Computed values

Task: estimate the DFT-r2SCAN result for Ti2As (Pnma).
Answer: reflectance at 450 nm 49 %, reflectance at 550 nm 50 %, reflectance at 633 nm 52 % and reflectance at 650 nm 52 %

Task: estimate the DFT-r2SCAN result for TlPd3K2 (R-3m).
Answer: reflectance at 450 nm 51 %, reflectance at 550 nm 49 %, reflectance at 633 nm 49 % and reflectance at 650 nm 50 %

Q: What does DFT-r2SCAN give for Pt2CoFe (P4/mmm)?
A: The reflectance at 450 nm is 64 %, the reflectance at 550 nm is 62 %, the reflectance at 633 nm is 61 % and the reflectance at 650 nm is 61 %.

Q: What does DFT-r2SCAN give for InIr2Sr2 (Immm)?
A: The reflectance at 450 nm is 41 %, the reflectance at 550 nm is 49 %, the reflectance at 633 nm is 51 % and the reflectance at 650 nm is 50 %.

Task: estimate the DFT-r2SCAN result for PtLaP (P63/mmc).
Answer: reflectance at 450 nm 39 %, reflectance at 550 nm 37 %, reflectance at 633 nm 41 % and reflectance at 650 nm 42 %

Task: estimate the DFT-r2SCAN result for BiAu3Sr2 (Fmmm).
Answer: reflectance at 450 nm 43 %, reflectance at 550 nm 41 %, reflectance at 633 nm 52 % and reflectance at 650 nm 53 %

Task: estimate the DFT-r2SCAN result for Al2Ag2Sr (I4/mmm).
Answer: reflectance at 450 nm 60 %, reflectance at 550 nm 72 %, reflectance at 633 nm 73 % and reflectance at 650 nm 73 %

Task: estimate the DFT-r2SCAN result for AcRh3Sn2 (P6/mmm).
Answer: reflectance at 450 nm 45 %, reflectance at 550 nm 52 %, reflectance at 633 nm 66 % and reflectance at 650 nm 65 %

Q: What does DFT-r2SCAN give for Co2Sc6Si (Immm)?
A: The reflectance at 450 nm is 55 %, the reflectance at 550 nm is 54 %, the reflectance at 633 nm is 54 % and the reflectance at 650 nm is 55 %.

Q: What does DFT-r2SCAN give for AuCu3Y2 (Imm2)?
A: The reflectance at 450 nm is 45 %, the reflectance at 550 nm is 62 %, the reflectance at 633 nm is 70 % and the reflectance at 650 nm is 70 %.

Task: estimate the DFT-r2SCAN result for cubic Laves phase Ni2Hf.
Answer: reflectance at 450 nm 53 %, reflectance at 550 nm 65 %, reflectance at 633 nm 70 % and reflectance at 650 nm 71 %

Q: What does DFT-r2SCAN give for Al2InAg9 (P4/mmm)?
A: The reflectance at 450 nm is 67 %, the reflectance at 550 nm is 80 %, the reflectance at 633 nm is 81 % and the reflectance at 650 nm is 80 %.

Task: estimate the DFT-r2SCAN result for InPd5Mg2Si2 (P4/mbm).
Answer: reflectance at 450 nm 49 %, reflectance at 550 nm 54 %, reflectance at 633 nm 51 % and reflectance at 650 nm 53 %

Task: estimate the DFT-r2SCAN result for trigonal Ti2C (R-3m).
Answer: reflectance at 450 nm 39 %, reflectance at 550 nm 45 %, reflectance at 633 nm 48 % and reflectance at 650 nm 49 %

Q: What does DFT-r2SCAN give for In12ScY3 (P4/mmm)?
A: The reflectance at 450 nm is 67 %, the reflectance at 550 nm is 71 %, the reflectance at 633 nm is 72 % and the reflectance at 650 nm is 71 %.

Q: What does DFT-r2SCAN give for PdNb8Si2Sb4 (I-42m)?
A: The reflectance at 450 nm is 49 %, the reflectance at 550 nm is 53 %, the reflectance at 633 nm is 54 % and the reflectance at 650 nm is 54 %.

Q: What does DFT-r2SCAN give for Ga3In2NiY3 (P-62m)?
A: The reflectance at 450 nm is 50 %, the reflectance at 550 nm is 54 %, the reflectance at 633 nm is 49 % and the reflectance at 650 nm is 50 %.

Q: What does DFT-r2SCAN give for AgZn2Ga3 (Fddd)?
A: The reflectance at 450 nm is 76 %, the reflectance at 550 nm is 76 %, the reflectance at 633 nm is 77 % and the reflectance at 650 nm is 77 %.

Task: estimate the DFT-r2SCAN result for Zr4YN6 (Cmcm).
Answer: reflectance at 450 nm 27 %, reflectance at 550 nm 20 %, reflectance at 633 nm 15 % and reflectance at 650 nm 14 %

Task: estimate the DFT-r2SCAN result for WFe3 (Immm).
Answer: reflectance at 450 nm 55 %, reflectance at 550 nm 57 %, reflectance at 633 nm 57 % and reflectance at 650 nm 58 %

Task: estimate the DFT-r2SCAN result for Sn3IrMg (C2/m).
Answer: reflectance at 450 nm 56 %, reflectance at 550 nm 56 %, reflectance at 633 nm 54 % and reflectance at 650 nm 54 %

Q: What does DFT-r2SCAN give for V3Nb3Sb2 (R32)?
A: The reflectance at 450 nm is 57 %, the reflectance at 550 nm is 58 %, the reflectance at 633 nm is 60 % and the reflectance at 650 nm is 61 %.

Task: estimate the DFT-r2SCAN result for V5Al2C3 (R-3m).
Answer: reflectance at 450 nm 49 %, reflectance at 550 nm 45 %, reflectance at 633 nm 47 % and reflectance at 650 nm 47 %

Task: estimate the r2SCAN+rVV10 result for Bi8AuPt2 (C2/m).
Answer: reflectance at 450 nm 66 %, reflectance at 550 nm 71 %, reflectance at 633 nm 72 % and reflectance at 650 nm 73 %